mBJ gives Zn2Hg2SSe3 in R3m a hole mass (harmonic mean over directions) of 0.336 m_e.
PET-MAD-S 1.6 (machine-learned potential) predicts that Cu2TiN2 in P-3m1 has a shear modulus (Hill average) of 93.59 GPa, a Young's modulus (Hill average) of 240.7 GPa, an elastic constant C11 of 375.0 GPa, an elastic constant C12 of 106.3 GPa, an elastic constant C13 of 128.0 GPa and an elastic constant C33 of 241.8 GPa.
r2SCAN gives Y2CuAgO4 in P-6m2 a bulk modulus of 121 GPa.
HSE06 predicts that GaAl3BP5 in R3m (+1% biaxial strain in the (10-10) plane, other dimensions held) has a calculated smallest direct gap of 1.788 eV.
PET-OMat-S (machine-learned potential) gives Mn4Al3 in I4/mmm a shear modulus (Hill average) of 107.6 GPa, a Young's modulus (Hill average) of 262.6 GPa, an elastic constant C11 of 282.7 GPa, an elastic constant C12 of 99.55 GPa, an elastic constant C13 of 120.3 GPa and an elastic constant C33 of 185.9 GPa.
r2SCAN predicts that Ta7Ru in I4/mmm has a bulk modulus of 218 GPa.
PBEsol predicts that HgGa2O2Se2 in P1 has a calculated smallest direct gap of 0.723 eV.
SOGGA11 predicts that Sr2InBi5 in Cmmm (+6.75% shear strain between [100] and [010]) (remark: doubtful) has a density of states within about 0.2 eV of the Fermi level of 0.616 states/eV per atom.